ωB97X-D3(BJ) run on transition structure for the gas-phase conversion of WCl₅ and Si(OH)(OSiH₃)₃ into W(OH)Cl₄ and SiCl(OSiH₃)₃, doublet path; second reactant: a molecular model of a lone silanol; surface modeled: silica finished: length of the forming Si–Cl bond = 2.34 angstrom, Mayer bond order of the incipient Si···Cl bond = 0.60
DD-RSH-CAM run on wurtzite aluminum nitride, N-site B (remark: this charge state isn't settled) finished: nearest-neighbour B–Al distance, charge state 0 = 2.03 angstrom, Δr(B) from the lattice site, q = 0 = 0.03 angstrom, nearest-neighbour B–Al distance, charge state -1 = 1.98 angstrom, Δr(B) from the lattice site, q = -1 = 0.04 angstrom, nearest-neighbour B–Al distance, charge state -2 = 1.94 angstrom, Δr(B) from the lattice site, q = -2 = 0.11 angstrom
HSE06 (partly with r2SCAN force constants) + T-matrix and Boltzmann transport run on baddeleyite-type hafnia, Hf-site Si, 1 × 10²⁰ defects per cm³ in the -2 charge state, phonon-carrier scattering not included, axes chosen so that a < b < c (remark: the same calculation in r2SCAN missed its lab check on dopants that give free carriers; the defect's scattering is probably a little low; the host's anharmonic force constants fit less well than usual) finished: lattice thermal conductivity along the a axis at 300 K = 11.0 W/m·K, lattice thermal conductivity along the b axis at 300 K = 11.7 W/m·K, κ_lat normal to the ab plane at 300 K = 9.40 W/m·K
HSE06-D3(BJ) on r2SCAN+rVV10 geometries run on one H₂S molecule on freestanding N-doped porous graphene (pore of one missing six-atom ring, 6 substitutional N atoms at the rim), at the transition state for permeation (remark: the molecule can also react with the sheet) finished: net spin moment = 0.98 μ_B
optB88-vdW//r2SCAN+rVV10 run on clean Cu(111), reaction RuCp2 → C10H9Ru* + H* (by C-H scission; RuCp2 = bis(cyclopentadienyl)ruthenium) at a full inhibitor layer of acetylacetone (enol) (bound by Hacac → C5H7O2* + ½ H2; 2.7 per nm²), surface cell area 1.48 nm² (remark: not checked against measurements; the inhibitors move aside, over an unknown barrier) finished: transition-state energy relative to the separated reactants = 1.02 eV, surface reaction barrier starting from the adsorbed state = 1.69 eV, increase in TS energy caused by the inhibitor, relative to the uninhibited surface, each at its best site = 0.62 eV, reaction energy from the separated reactants to the adsorbed products = 0.34 eV
r2SCAN+rVV10 run on near-interface Si dangling bond with two C and one N back-bonds at nitrided SiO₂ on 4H-SiC(112̄0), 0.6 Å into the 4H-SiC from interface 2, total charge 0, reaction: Si• + H2O → Si-OH + H (remark: one path at one site in one model; the bonds that change differ from those named; an end point may not be fully relaxed; not checked against measurements) finished: TS energy referenced to the separated reactants, neutral dangling bond and gas-phase H₂O = 0.42 eV, final-state energy relative to the isolated neutral dangling bond and gas-phase H₂O = -0.37 eV
HSE run on cubic yttria [No. 206], Ru in an interstitial position (remark: a lower state may be missing; a charge may not be stable; the carriers may be the host's own; this method missed its lab check) finished: maximum stable charge state = 5 e
B2GP-PLYP-D3(BJ)//ωB97X-D3(BJ) run on the gas-phase dissociation ReOF4 → ReOF3 + F (remark: not checked against measurements) finished: BDE(0 K) = 4.75 eV
r2SCAN+rVV10 run on amorphous carbon-doped silicon oxide (SiCOH) with a methyl/Si molar ratio of two thirds (represented by Si₂₇C₁₈O₄₅H₅₄), reaction Si-O + CH3OH → Si-OCH3 + H-O of one molecule with one Si-O bond, transition state for one representative 1.62 Å bond, attacked Si coordinated to 3 O and 1 C, leaving O coordinated to 2 Si at 150° to that bond (remark: the glass is a bond-switching model) finished: attacked-Si Bader charge = 3.16 e, net Bader charge on the departing O = -1.55 e, partial charge (Bader) on the molecule's O = -1.35 e, transferred-H Bader charge = 0.66 e
r²SCAN run on face-centered cubic iridium, Ir-vacancy-assisted migration of Ir-site Ru, path: the lowest for long-range travel finished: migration energy ΔEm = 2.71 eV
transition-state theory on HSE06-D3(BJ)//r2SCAN+rVV10 run on amorphous SiO₂ with 4.1×10¹⁴ OH/cm², MoCl5 adsorbed on a full inhibitor layer of trimethoxy(propyl)silane (bound by Si(nPr)(OMe)3 + H* → SiC5H13O2* + CH4O; 2.8 per nm²), surface cell area 1.45 nm² (remark: not checked against measurements; one patch of a glass that a learned potential made; the slab has a lower form; with estimated vibrations) finished: log10[k_des,mol (s⁻¹)] at 250 °C = 11.9, log10[k_des,mol (s⁻¹)] at 400 °C = 13.0
ωB97M-V//ωB97X-D3(BJ) run on gas-phase dissociative electron attachment e⁻ + SnHMe → SnH + CH3⁻ (remark: not checked against measurements) finished: thermochemical threshold at 0 K = 2.25 eV
r2SCAN+rVV10 run on free-standing (110) film of 16 cation layers cut from zinc blende (F-43m) GaN, pristine surface, indexed using lattice parameters 4.5, 4.5 and 4.5 Å (remark: not checked against measurements) finished: avg. cation Bader charge, cation layer no. 1 from surface, avg. of both faces = 1.52 e, avg. cation Bader charge, cation layer no. 2 from surface, avg. of both faces = 1.60 e, avg. cation Bader charge, cation layer no. 3 from surface, avg. of both faces = 1.60 e, avg. cation Bader charge, cation layer no. 4 from surface, avg. of both faces = 1.61 e, avg. cation Bader charge, cation layer no. 5 from surface, avg. of both faces = 1.61 e, avg. cation Bader charge, cation layer no. 6 from surface, avg. of both faces = 1.61 e
r2SCAN+rVV10 run on SiCl₄ on the bare (112̄0) face of 4H-SiC, not dissociated, surface concentration 0.93E14 cm-2 (remark: this method missed its lab check; at best metastable, as a reacted form is lower in r2SCAN+rVV10) finished: adsorption energy, defined as E(adsorbate/surface) − E(surface) − E(free adsorbate) = -0.65 eV
r²SCAN run on low-density amorphous structure of InGaZnO₄ at 4.75 grams per cubic centimetre, 11 O atoms (those within 4 Å of the defect) at an O vacancy (charge +2; the missing O was bonded to 1 In and 2 Ga; nearest metals Ga at 1.9 Å, Ga at 2.0 Å, In at 2.4 Å, Ga at 3.3 Å and Ga at 3.5 Å) (remark: not checked against measurements; a learned potential made the glass; without the cell's charged background, about 0.2 eV higher per unit of positive charge) finished: average defect-induced change in the initial-state O 1s binding energy of the same atoms = 0.50 eV
rev-vdW-DF2 run on reaction Hf(N(CH3)2)2(NH2)* → Hf(N(CH3)2)2(NH)* + H* on Hf/N-terminated HfN(100) (remark: this method missed its lab check; the program warned about an electronic state; the barrier may be too low, as DFT didn't follow the whole path) finished: transition-state energy relative to the adsorbed reactant = 0.77 eV
r2SCAN+rVV10 + transition-state theory with a kT/h prefactor run on vacant O site near the boundary between non-crystalline HfO₂ and non-crystalline Al₂O₃, 0.1 Å into the amorphous Al2O3 from interface 1, total charge 0, reaction: the O vacancy + H2 → 2 H on its cations (remark: one path at one site in one model; more than one step, with one saddle converged; a lower spin state wasn't relaxed; not checked against measurements) finished: log10(kf/s⁻¹) with zero-point energy correction at 125 °C = 1.2, log10(kf/s⁻¹) with zero-point energy correction at 400 °C = 6.2, log10(k_rev/s⁻¹) with zero-point energy correction at 125 °C = -13.3, log10(k_rev/s⁻¹) with zero-point energy correction at 400 °C = -2.4
HSE run on wurtzite indium(III) nitride, In-site Cu (remark: a further charge may be stable; this method missed its lab check) finished: maximum stable charge state = 2 e, lowest charge state that is stable = 0.00 e
LAK + Landauer transport run on fcc Cu(111) / Ca-terminated CrB-type CaSi(010) junction, bottom layer first, 6 lower to 2 upper surface cells, strain at most 1.9%, close-packed rows parallel (remark: the same calculation in r2SCAN missed its lab check on sharp joins of pure metals; an idealized interface; sensitive to the cell, as the crystal has few channels; a lower structure may exist) finished: RA = 8.55 fΩ m², mean reflection coefficient for electrons arriving from the bottom Cu layer = 92.5 %, mean R for electrons entering the interface from the upper CaSi = 49.7 %, conductance per area from the Landauer formula = 0.08314 ×10¹⁵ S/m²
r2SCAN-D4//ωB97X-D3(BJ) run on gas-phase dissociation ZnMe(NHMe) → ZnMe + NHMe (remark: not checked against measurements) finished: BDE(0 K) = 3.03 eV
rev-vdW-DF2 run on CH₂CC adspecies on the Si termination of NbSi₂(101̄2) (remark: this method missed its lab check) finished: ΔE_form (ref. CH₄(g) and H₂(g)) = 3.25 eV
transition-state theory on optB88-vdW//r2SCAN+rVV10 run on clean W(110), reaction [I]* + Hf(NMe2)4 → NMe2* + [I]Hf(NMe2)3 (Hf(NMe2)4 = tetrakis(dimethylamido)hafnium) at a full inhibitor layer of iodoethane (bound by EtI → C2H4* + I* + ½ H2; 2.7 per nm²), surface cell area 1.48 nm², p = 10 Pa (remark: not checked against measurements; an unconfirmed saddle; the separated products may be too high; with estimated vibrations) finished: log₁₀ of the net reaction rate per surface site (s⁻¹) at 150 °C, side reactions ignored = -14.7, log₁₀ of the net reaction rate per surface site (s⁻¹) at 250 °C, side reactions ignored = -13.2, log₁₀ of the net reaction rate per surface site (s⁻¹) at 350 °C, side reactions ignored = -12.1
HSE run on monoclinic gallium(III) oxide, complex of O-site N and a missing O atom, charge 0, spin 1/2, on the O site with 3 Ga at a mean 1.91 Å and the O site with 4 Ga at a mean 2.01 Å, about Cs symmetry, nucleus: N with 4 Ga at 1.91 to 1.98 Å, part of the defect, 4.16 Å from the atom with the most spin (remark: this charge is never the stable one) finished: PAW-sphere p spin population of the atom = 0.018 electrons
r²SCAN run on a-In–Ga–Zn–O with cation ratio In:Ga:Zn = 1:2:1, Ga atom (neighbours O at 1.81, 1.84, 1.86 and 1.89 Å; nearest metal Ga at 3.01 Å; 3.99 Å from the defect) at an O vacancy (charge +1; the missing O was bonded to 3 Ga; nearest metals Ga at 1.7 Å, Ga at 1.9 Å, Ga at 2.6 Å, Ga at 3.4 Å and Zn at 3.4 Å) (remark: not checked against measurements; a learned potential made the glass; this method's Ga and In couplings were 30 to 70% too small in two measured radicals; the isotropic part lacks core polarization; this form is never the stable one in HSE06) finished: ⁶⁹Ga isotropic hyperfine coupling constant = -16.4 MHz, principal value of A(⁶⁹Ga) with the smallest magnitude = -15.7 MHz, intermediate-magnitude ⁶⁹Ga A-tensor principal component = -16.5 MHz, largest-magnitude principal value of the ⁶⁹Ga hyperfine tensor = -17.1 MHz